Simulation summary

With hybrid DFT (HSE06), we obtain for SiWO5 (Amm2, #38) a DOS within ~0.2 eV of EF of 0.081 states/eV per atom.
Calculations on Ti4PdAg3 (P4/mmm, #123) (in the unit cell of Sc4PdAg3) with r2SCAN+SOC yield a net magnetic moment μ of 0.7 μB per atom.
Calculations on FeAu3 (I4/mmm, #139) with EAM (force field) yield a Hill shear modulus of 44.79 GPa, a Young's modulus (Voigt–Reuss–Hill average) of 124.1 GPa, an elastic constant C11 of 217.5 GPa, an elastic constant C12 of 164.9 GPa, an elastic constant C13 of 163.9 GPa and an elastic constant C33 of 211.3 GPa.
Calculations on Mg2Y2Ag3Au (I4mm, #107) with hybrid DFT (HSE06) yield a DOS within ~0.4 eV of EF of 0.455 states/eV per atom, an ω_max(Γ) of the simulation cell of 209.9 cm⁻¹ and a MgYAu2–MgYAg2 mixing energy (P4/mmm endmembers as reference) of -6.722 meV atom⁻¹.
Calculations on MoSi2-type FeAl2 (I4/mmm, #139) with DFT (LDA) yield a cell volume per atom of 12 Å3/atom.
With HSE06+BSE, we obtain for CsGaS2 (C2, #5) (in the unit cell of CsGaSe2) an exciton binding energy (lowest direct state) of 1.138 eV and a refractive index n at 589 nm with electron-hole interaction of 2.033.
Calculations on Al2S3 (R-3, #148) with DFT (r2SCAN) (remark: without LO-TO splitting) yield a highest phonon wavenumber at q = 0 (without LO–TO splitting) of 456 cm⁻¹.
With DFT (r2SCAN), we obtain for BaZn2GeSn (I4mm) a calculated E_gap of 0.0 eV.
Calculations on Cu2CdGeS3Se (Cm, #8) with PET-OMat-S (machine-learned potential) yield a cell volume per atom of 21 Å3/atom.
With DFT (PBEsol), we obtain for MgGe2 (R-3m, #166) (remark: without LO-TO splitting) a highest phonon wavenumber at q = 0 (without LO–TO splitting) of 248 cm⁻¹.
Calculations on TiCoSi (P63mc, #186) with DFT (r2SCAN) yield a calculated E_gap of 0.0 eV.
Calculations on BaIr2BP (I4mm, #107) with SevenNet-l3i5 (machine-learned potential) yield a min. optical phonon freq. at Γ (imag. as negative) of 71.39 cm⁻¹.
With SevenNet-0 (machine-learned potential), we obtain for BeZn2CdS4 (P-42m) a polycrystalline shear wave velocity of 2.745 km/s and a Debye temperature (elastic) of 337.4 K.
Calculations on Ti2CuAl3 (R-3m, #166) ((11-20) plane strained biaxially by +2.25%, remaining dimensions unchanged) with PBEsol+DMFT yield a calculated E_gap of 0.0 eV.
With vdW-DF2, we obtain for Ge3H12GaN (R3m) a min. optical phonon freq. at Γ (imag. as negative) of -51.52 cm⁻¹.
Calculations on Sc2GeSb2Te7 (P-3m1) (+1% biaxial strain in the (0001) plane) with r2SCAN+rVV10 (remark: without LO-TO splitting) yield a highest phonon wavenumber at q = 0 (without LO–TO splitting) of 236 cm⁻¹.